Computed values

Within PBEsol, Cs3AuO (P63/mmc) is found to have a formation energy per atom of -0.74 eV/atom.